Within r2SCAN meta-GGA, the (10-11) surface of HfTiAs2 [P63mc] (ending in Ti over As) is found to have a work function of 3.33 eV.